First-principles data

| Formula | Functional | Remark | ΔE<sub>r</sub> (each adsorbed species calculated separately) [eV] |
|---|---|---|---|
| CH<sub>3</sub>CHCH<sub>2</sub>* → CH<sub>3</sub>CHCH* + H* on the Si-terminated CoSi<sub>2</sub>(111) surface | optB88-vdW//rev-vdW-DF2 | not checked against measurements | -0.34 |